Interstitial Fe neighboring substitutional Al (Fe$_{\mathrm{i}}$–Al$_{\mathrm{Si}}$) in Si (charge 0, spin 3/2, about Cs symmetry, nucleus: Si with 4 Si at 2.32 to 2.39 Å and 1 Fe at 2.50 Å, 2.5 Å from the atom with the most spin) was studied in DFT-HSE06 (remark: the isotropic part lacks core polarization), where its ²⁹Si HFC A$_{xx}$ (principal value of smallest magnitude) equals 4.78 MHz, its ²⁹Si hyperfine parameter A$_2$ (principal values ordered by magnitude) equals 5.02 MHz and its ²⁹Si principal hyperfine coupling constant of largest magnitude equals 7.33 MHz.